DFT results

Ge24MoNaSn6Te32 in P1 / r2SCAN+rVV10 (remark: the magnetic order is undecided) / net spin moment: 0.0 μB per atom
Ni2SSe in R3m / r2SCAN / net spin moment: 0.0 μB per atom
Ag6Bi5Cl36Cs12I in C2/m / HSEsol / net spin moment: 0.0 μB per atom
ZnO in F-43m / r2SCAN+rVV10 / net spin moment: 0.0 μB per atom [experiment: ZnO (P63mc): saturation moment per atom = 0.0045 μB (298 K, defect-induced magnetism, 480 nm thick film, maximum versus thickness; bulk is diamagnetic, SQUID magnetometry)]
Ba23CuW7ReO48 in F-43m / r2SCANh / net spin moment: 0.0 μB per atom
Be2Ga6Ir7Pt in P4mm / r2SCAN / net spin moment: 0.0 μB per atom
BaPdTe2 in Cmcm / r2SCAN / net spin moment: 0.0 μB per atom
CdBeTe2 in P3m1 / r2SCAN+rVV10 / net spin moment: 0.0 μB per atom
RbPd2 in Cmcm / r2SCAN / net spin moment: 0.0 μB per atom
CdPd5 in C2/m / LDA / net spin moment: 0.0 μB per atom
Cl6HfLi2 in R-3 / HSE06+D3 / net spin moment: 0.0 μB per atom
Ag3Ge2NaO6 in C2/m / r2SCAN / net spin moment: 0.0 μB per atom
FeSe16TaW6 in Amm2 / r2SCAN+rVV10 (remark: the magnetic order is undecided) / net spin moment: 0.0 μB per atom
AsIn3Se3 in Cm / r2SCAN+rVV10 / net spin moment: 0.0 μB per atom
Sn9As6OS2 in P1 / r2SCAN / net spin moment: 0.0 μB per atom
SbSnV3W13 in I4mm / r2SCAN / net spin moment: 0.0 μB per atom
GaLi11Mo6O24 in P1 / HSE06 / net spin moment: 0.0 μB per atom
As2Zr in P4/nmm / r2SCAN / net spin moment: 0.0 μB per atom
Mg2WO5 in Cmcm / r2SCAN / net spin moment: 0.0 μB per atom
Ba2HgTe2 in P4/nmm / r2SCAN / net spin moment: 0.0 μB per atom
Lu5N6Ta in C2/m / r2SCAN / net spin moment: 0.0 μB per atom
Li3Ba3CaLuHfO9 in C2221 / r2SCAN / net spin moment: 0.0 μB per atom
K2Cu3Ni6O18 in Cmcm / r2SCAN (remark: the magnetic order is undecided) / net spin moment: 0.0 μB per atom
Al2Zr in Imma / r2SCAN / net spin moment: 0.0 μB per atom
CLu2MgSi in Cmcm / r2SCAN / net spin moment: 0.0 μB per atom
Cr4Mo2O9 in P-3c1 / r2SCAN+U / net spin moment: 0.0 μB per atom
Cu31O48Tl in R3 / r2SCAN+U / net spin moment: 0.0 μB per atom
GaO6Pt2 in P42/mnm / PBEsol / net spin moment: 0.0 μB per atom
SV in P42/mcm / r2SCAN+rVV10 / net spin moment: 0.0 μB per atom
Ba4Nd2Cu5TaO14 in P4/mbm / r2SCAN (remark: 4f moments left out) / net spin moment: 0.0 μB per atom
BiCu2S4Sb in Pmn21 / r2SCAN+D4 / net spin moment: 0.0 μB per atom
Al3CaO7Sc in P-1 / HSEsol / net spin moment: 0.0 μB per atom